With GGA-PBEsol, we obtain for the (010) surface plane of InAl2N3 (indium aluminum nitride) in Cc (9.7-Å-thick slab) a specific surface energy of 1.98 J/m2.

With AM05, we obtain for the (010) surface of TiGeN2O in Cc (9.0 Å film) (remark: doubtful: it includes the strain energy of another functional's geometry) a specific surface energy of 1.36 J/m2.

Calculations on Ca2Ni3As4 (calcium nickel arsenide) in P4mm with PBEsol+DMFT yield a maximum dynamically screened moment of a d shell in the paramagnetic state of 0.098 μB and a largest unscreened (instantaneous) d-shell local moment of 0.996 μB.

With r²SCAN+rVV10, we obtain for Cu substituting for Pb in PbO in I4/m (1 in 12) a cell length a of 10.08 Å, a lattice parameter c of 3.437 Å, an average of the 3 shortest interatomic distances from the doping site of 1.862 Å and a relative change in mean atomic volume of -2.774 %.

With r²SCAN, we obtain for a neutral missing Ge atom (V(Ge)) (next to 3 C) in ordered Ge1.5Si2.5C3 in Cm (42-site supercell, all Δμ = 0 relative to the elemental phases) an E_f of 2.31 eV.

Calculations on Ni8Sb (nickel antimonide) in I4/mmm with HSE06 yield a calculated electronic band gap of 0.00 eV.

Calculations on the (110) surface plane of Ag-Cu-Sn compound AgCuSn in F-43m (4.3-Å-thick slab) with HSE12s yield an E_vac − EF of 4.19 eV.

With optB88-vdW, we obtain for Nb substituting for In (site 2 of 2) in Ti2In5 in P4/mbm (10% Nb) an electronic density of states near the Fermi level (within about 0.4 eV) of 0.776 states/eV per atom.

Calculations on the Mg-Ag-Zn compound MgAgZn2 in I-4m2 with PET-OMat-S (machine-learned potential) yield a bulk modulus B0 of 64 GPa.

With HSE06, we obtain for SrGeH6 in R-3m a calculated electronic band gap of 1.47 eV.

With GGA-PBEsol, we obtain for the (110) surface plane of Mg-Ga compound MgGa5 in C2/m (11.0-Å-thick slab) an E_vac − EF of 4.24 eV.

With GGA-PBEsol, we obtain for the (10-10) surface plane of Fe2Ge (iron germanide) in P-62m (22.8-Å-thick slab) a net spin moment of 1.39 μB/atom.

With LDA, we obtain for a neutral S self-interstitial (S(i)) in ordered Cd0.75Zn0.25S0.125Se0.875 in P3m1 (48-site supercell, all Δμ = 0 relative to the elemental phases) (remark: doubtful: it includes the strain energy of another functional's geometry) an E_f of 0.49 eV.

Calculations on FeCoP4 in P2/m with rMS-RPBEl yield an electronic density of states near the Fermi level (within about 0.4 eV) of 0.294 states/eV per atom, a degree of spin polarisation around EF of 21.87 % and a maximum atom-resolved spin moment of 0.141 μB.

Calculations on the (111) surface plane of Hf6Al2N (hafnium aluminum nitride) in Fm-3m (20.1-Å-thick slab) with TM yield an E_vac − EF of 4.31 eV.

With HSE06, we obtain for a (100) thin film of YAl3O6 (yttrium aluminum oxide) (~10 Å thick, indexed on the ordered crystal's axes, outermost Al replaced by Sc) an ionization potential (IP) of 3.22 eV.